Calculations on B19 WIr with RPBE (remark: not checked against measurements) yield a λ_e-ph of 0.464, a λ_tr along the a axis of 0.473, a λ_tr (∥ b) of 0.500, a c-axis transport electron–phonon coupling constant of 0.390 and an ω_ln (log-averaged phonon frequency) of 16.3 meV.

Calculations on the HCO + Cl⁺ + 2e⁻ channel in the electron ionization of gas-phase HCOCl with CCSD(T)//ωB97X-D3(BJ) (remark: not checked against measurements) yield a thermochemical threshold at 0 K of 16.38 eV.

Calculations on interstitial Al (Al_i) in ferroelectric orthorhombic hafnium dioxide with HSE06 (remark: a lower state may be missing; a further charge may be stable; this method missed its lab check) yield a most positive thermodynamically stable charge state of 3 e and a lowest value of q among the stable charge states of -1 e.

With HSE06, we obtain for tetragonal HfO2 in P42/nmc with Si at 6.25% of the cation sites and uncompensated O vacancies at 3.12% of the O sites (no applied stress, one SQS realization with cell contents Hf30Si2O62) (remark: not checked against measurements; the tetragonal cell is distorted, and is tetragonal only on average) a calculated VBM–CBM gap (counting any defect levels) of 1.93 eV.

With r2SCAN, we obtain for a Ga atom (neighbours O at 1.90, 1.92, 2.04 and 2.05 Å; H at 1.55 Å; nearest metal In at 2.93 Å; 1.55 Å from the defect) at interstitial H (charge -1; as H on metal; nearest metals Ga at 1.5 Å, Zn at 2.7 Å, Ga at 2.8 Å, Ga at 3.0 Å and In at 3.0 Å) in amorphous InGaZnO4 of low density (5.24 g/cm³) (remark: such values missed their lab check; a learned potential made the glass; usually not the lowest form at this charge) a ⁷¹Ga C_Q of -39.0 MHz and an EFG asymmetry parameter η of 0.37.

With r2SCAN, we obtain for a substrate-free layer, 0.66 nm thick, parallel to the (100) plane of niobium metal (Im-3m, #229) (4 ML thick) (remark: magnetic here, unlike the bulk, perhaps spuriously; functionals differ widely on its moments) a largest atomic moment, m_max of 0.64 μB, a lowest site magnetic moment (largest moment taken as positive) of -0.05 μB and a Σμ_i over all atoms in the 4-atom cell of 1.18 μB.

Calculations on polar orthorhombic (Pca21) Hf0.5Zr0.5O2 with Sc on 3.12% of the cation sites and Ta on 3.12% of the cation sites (stress-free, one quasi-random Hf15Zr15ScTaO64 cell, uniform polarization reversal with the polar and spacer layers swapping roles) with HSE06 on r²SCAN+rVV10 geometries (remark: not checked against measurements; may be too low, as this method's own top may lie elsewhere; another path to the same state is lower) yield a polarization switching barrier of 43.5 meV per formula unit.

With HSE06, we obtain for MgNi6Ge6 (P6/mmm, #191) (DFT-r2SCAN optimised crystal structure) a ballistic conductance per unit area across the (0001) plane of 0.751 ×10¹⁵ S/m², a ballistic conductance per unit area across the (10-10) plane of 0.454 ×10¹⁵ S/m², a ballistic conductance per unit area across the (11-20) plane of 0.455 ×10¹⁵ S/m² and a ballistic conductance per unit area across the (10-11) plane of 0.543 ×10¹⁵ S/m².

With rev-vdW-DF2//r²SCAN+rVV10, we obtain for the reaction GeH4(g) + Cl* → GeH3* + HCl(g) (exchange with a surface group; the two bonds swap partners) at a surface Si atom on Cl-terminated Si(001)-(2×1) (2.36 nm² simulation cell) (remark: not checked against measurements; includes a rearrangement after desorption) an E_des (product) of -0.17 eV.

Calculations on Si–N bond cleavage in SiH(NH2)2-NHSiH3 (H-rich nitride or polysilazane model cluster) via acidic hydrolysis with aqueous H3O⁺ (microsolvated by 3 extra waters, 1 mol/L etchant, associative route, not the most favorable path found) with LC-ωPBE-D3(BJ)/SMD//B3LYP-D4 (remark: this method missed its lab check; ωB97M-V's Si-N barriers are far below those from measured etch rates) yield a largest free energy barrier at 25 °C measured from the reactants or any preceding minimum of 70.3 kJ/mol.

Calculations on P on In's site in bixbyite In2O3 (Ia-3) (on the 24d site with 6 O neighbours at a mean 2.19 Å) with r²SCAN with HSE06 band edges (remark: a further charge may be stable) yield a most positive thermodynamically stable charge state of 2 e and a lowest value of q among the stable charge states of 0.00 e.

Calculations on an ordered monolayer of the phosphonic acid C4H11O3P (R-PO(OH)2 → RPO3H* + H*, R = butyl, H* on a surface anion) on bare monoclinic WO3(001) with optB88-vdW on rev-vdW-DF2 geometries (remark: not checked against measurements; a small difference, which magnifies errors; at one density or more, protons moved, so the layer isn't quite the equation's product) yield a ΔE per added molecule (1.84 → 3.69 molecules/nm², ΔE < 0 favorable) of -2.3 eV.

Calculations on a C atom (in C3H7ClSi; bonded to 3 H and C) of the adsorbed product of the step O-Si(nPr)Cl2* + H → O-Si(nPr)Cl* + HCl (earlier: Si(nPr)Cl3 binds at O-H and loses Cl as HCl) on α-cristobalite SiO2 (101) with silanol number α_OH = 4.9 nm⁻² (single silanols) (areal coverage of 0.61 per square nanometer) with PBEsol ΔSCF on r²SCAN+rVV10 geometries (remark: its lab check passed, but had no case like this; the product may have lower forms) yield a C 1s core-level binding energy (CLBE, from the surface's pre-adsorption vacuum level, aligned to one measured peak) of 290.12 eV.

With r²SCAN-D4//ωB97X-D3(BJ), we obtain for gaseous Ru(OMe)⁺ (quintet, cation of: methoxoruthenium) a ΔE_elec(triplet − quintet) of 0.35 eV.

Calculations on a Zn atom (with a share of the trapped electrons; neighbours O at 1.96 and 2.07 Å; nearest metal Zn at 2.41 Å; 3.46 Å from the defect) at interstitial H (charge -1; as a hydroxyl; nearest metals Zn at 2.5 Å, Zn at 2.5 Å, Zn at 2.6 Å, Zn at 2.6 Å and Zn at 3.1 Å) in amorphous Ga-Zn oxide (Ga:Zn = 1:5) with r2SCAN (remark: such values missed their lab check; a learned potential made the glass; metals trap two of the electrons, and in HSE06 such forms are almost never as stable as charge +1; includes a lasting rearrangement of the glass) yield a C_Q (e²qQ/h) of ⁶⁷Zn of 39.7 MHz and an EFG asymmetry parameter η of 0.51.

Calculations on gaseous In(OSiH3) (name: (siloxo)indium) with binary-encounter-Bethe (BEB) theory on Hartree-Fock orbitals with an ωB97M-V threshold (remark: not checked against measurements) yield a k_iz (Maxwellian, T_e = 2 eV) of 2.7e-16 m³/s, a k_iz (Maxwellian, T_e = 3 eV) of 2.2e-15 m³/s, a k_iz (Maxwellian, T_e = 5 eV) of 1.4e-14 m³/s and a k_iz (Maxwellian, T_e = 10 eV) of 6.8e-14 m³/s.

Calculations on the reaction H* + H* → H2(g) (recombinative desorption) at the two atoms of one dimer (Si-H and Ge-H) on H-terminated Si(001)-(2×1) (2.36 nm² simulation cell) with RPBE//r²SCAN+rVV10 (remark: not checked against measurements; other bonds change too; the surface rearranged as it relaxed) yield a reaction energy with products at infinite separation of 1.39 eV, a reaction energy to the adsorbed products, before desorption of 1.41 eV and an E_des (product) of -0.02 eV.

With HSE06, we obtain for an O vacancy with added H near the interface of HfO2/SiO2 on Si0.75Ge0.25(001) strained to Si (at a depth of 0.1 Å in a-SiO2 from interface 1, its boundary with the upper Si0.75Ge0.25(001) surface) (remark: one site in one model; not checked against measurements) an E_bind of H (isolated-atom reference, positive = stable against loss of the atom), same charge 0 with and without the atom of 1.31 eV, an E_bind of H (isolated-atom reference, positive = stable against loss of the atom), same charge -1 with and without the atom of 3.57 eV, a binding energy (BE) relative to gas-phase atomic H (E_F − E_VBM = 0 in Si0.75Ge0.25, positive means bound) of 1.96 eV, an E_b vs. free H atom (E_F = E_v + E_g/2 in Si0.75Ge0.25, > 0 if bound) of 1.51 eV and an E_b vs. free H atom (E_F = E_c of Si0.75Ge0.25, > 0 if bound) of 1.66 eV.

Calculations on Mo in place of one Si atom in the top plane of the Si-terminated hexagonal MoSi2(10-11) surface with rev-vdW-DF2 (remark: this method missed its lab check on pure metals) yield a substitutional energy of Mo at the Si site (μ_Mo and μ_Si from the pure solids) of 1.81 eV and an E_segr from a like site at 4.5 Å depth to this site (negative if exothermic) of -0.45 eV.

With HSE06 + Boltzmann transport with a constant mean free path, we obtain for RbAg5Se3 (P4/nbm, #125) (DFT-r2SCAN optimised crystal structure) (remark: the same calculation in r2SCAN missed its lab check; its Fermi surface is small, so slight doping could change this greatly; so anisotropic that a polycrystal's value can lie far from the mean) an apparent carrier conc. n_Hall at 295 K (from magnitude of avg. R_H) of 0.00155 ×10²² cm⁻³ and a 295 K Hall mobility per nm of MFP of 14.7 cm2/V·s.

With rev-vdW-DF2, we obtain for the reaction WOCl4* + SiI3* → WOCl3* + SiClI3* on Si-terminated tetragonal WSi2(112) (remark: this method puts whole depositions too far uphill; the surface itself rearranges; an adsorbate has partly split) a Δ_rE for separately adsorbed species of -0.01 eV.

With HSE06 on r²SCAN+rVV10 geometries, we obtain for polar orthorhombic (Pca21) Hf0.5Zr0.5O2 with Ga on 6.25% of the cation sites and compensating vacancies on 1.56% of the O sites (clamped to the polar phase's (001) plane at -3% biaxial strain, in its own lowest orientation, one quasi-random Hf15Zr15Ga2O63 cell) (remark: not checked against measurements) a film energy relative to the polar orthorhombic phase (Pca2_1) film of -62.7 meV per formula unit.

With r²SCAN+rVV10, we obtain for the reaction O-H* + Ru(EtCp)2 → O-Ru(EtCp)* + EtCpH (Ru(EtCp)2 = bis(ethylcyclopentadienyl)ruthenium) at a full inhibitor layer of acetylacetone (enol) (bound by Hacac + OH* → C5H7O2* + H2O; 3.1 per nm²), less one molecule per cell, on amorphous Ta2O5 with 4.7 OH/nm² (1.27 nm² periodic slab model) (remark: one patch of a glass that a learned potential made; the slab has a lower form) a transition-state H–C distance (reacting atoms) of 1.37 Å, a transition-state Ru–O distance (reacting atoms) of 2.30 Å, a transition-state O–H distance (reacting atoms) of 1.22 Å, a shortest reacting Ru–C bond distance in the transition-state structure, of 5 of 2.21 Å and a largest of 5 reacting Ru–C interatomic distances at the saddle point of 2.97 Å.

Calculations on the reaction Ru(EtCp)* → Ru* + (EtCp)* on Al-terminated RuAl(100) with optB88-vdW//rev-vdW-DF2 (remark: the same calculation in rev-vdW-DF2 missed its lab check; no saddle, and the path may rise further) yield a maximum energy along the proposed reaction path, relative to the adsorbed reactant of 1.54 eV.

Calculations on V_O defect in amorphous In-Ga oxide, In/Ga = 1/1 (E_F at CBM, ½O2 as reference state, 180-atom structure no. 4) with HSE06 (relaxed in HSE06) (remark: a learned potential made the glass; not checked against measurements; corrected for the glass's own relaxation) yield a ΔE_f(min) + ΔE_m(long-range) for charge state +2 of 3.71 eV.

Calculations on a free-standing (101) slab of tetragonal (P42/nmc) HfO2 with 6 cation layers (indexed to lattice parameters 3.6, 3.6 and 5.2 Å, clean slab, each 45 Å² surface cell containing 1 O vacancy and 1 Be on second-cation-layer Hf sites) with PBEsol on r²SCAN+rVV10 geometries (remark: the same calculation in r2SCAN+rVV10 missed its lab check; the doped film is only metastable; the doped film is only metastable with the dopants in the middle) yield a segregation energy from the film's middle (negative if favorable) of -1.488 eV per Be.

With ωB97M(2)//PBE0-D3(BJ), we obtain for the gas-phase reaction GaMe3(py) → GaMe3 + pyridine (py: pyridine) (remark: this method missed its lab check) a BDE at 298 K of 80.4 kJ/mol.

With rev-vdW-DF2 on r²SCAN+rVV10 geometries, we obtain for one N2 molecule in amorphous Al2SiO5 (at one cell's lowest site, centred 2.39 Å from the nearest atom of the undisturbed glass, closest contact N to Al 2.24 Å) (remark: not checked against measurements; a learned potential made the glass; bonds of the glass change) an E(host + dissolved gas) − E(host) − E(free gas) of 0.22 eV.

Calculations on Mg-doped ZnO (P63mc, 2.78% of Zn sites substituted, 1.2×10²¹ cm⁻³) (periodic charge-neutral doping, pristine r2SCAN lattice constants, SOC not included) with HSE06 on r²SCAN geometries (remark: not checked against measurements) yield an E_V(doped) − E_V(undoped) with the host cores aligned of -0.025 eV, an unfolded spectral weight of the valence band maximum of 98 %, a percentage contribution of magnesium to the valence band maximum (VBM) of 0.1 %, a CBM energy of the doped crystal relative to the pristine CBM, after alignment at the host cores of 0.037 eV, a Bloch character retained by the conduction band edge of 100 % and a projection of the CBM state onto Mg of 0.6 %.

With optB88-vdW//rev-vdW-DF2, we obtain for SiBr3CH3 adsorbed on Si-terminated C54-TiSi2(111) (remark: the same calculation in rev-vdW-DF2 missed its lab check) an adsorption energy (negative values indicate binding) of -0.60 eV and a formation energy with CH4(g), SiH4(g), HBr(g) and H2(g) as reference species of -2.92 eV.

With r²SCAN+rVV10, we obtain for brookite TiO2 with 1 Al for Ti and 1 Ta for Ti in 8 formula units (most favorable arrangement found, P1 symmetry, no external stress) (remark: not checked against measurements; the brookite cell's phonons weren't tested) a mean Al–X distance (X = bonded atom) of 1.905 Å, an ECN of Al of 6, a mean Ta–X distance (X = bonded atom) of 1.970 Å, an ECN of Ta of 5.8, a mean Ti–X distance (X = bonded atom) of 1.941 Å and an ECN of Ti of 5.7.

With transition-state theory on r²SCAN+rVV10, we obtain for the reaction C4H9S* + NH3 → BuSH + NH2* at a full inhibitor layer of butanethiol (bound by BuSH → C4H9S* + ½ H2; 5.7 per nm²) on bare Ru(0001) slab (1.57 nm² supercell, gas pressure 10 Pa) (remark: this method missed its lab check on layers' densities and losses; a higher saddle may lie on the way; includes a rearrangement of the surface) an Arrhenius activation energy for reaction from the adsorbed state (250 °C) of 1.21 eV, a log10 of the prefactor of the reaction from the adsorbed state in s⁻¹ at 250 °C of 12.9 and a log k (base 10, k in s⁻¹) for the surface reaction from the adsorbed state at 250 °C of 1.3.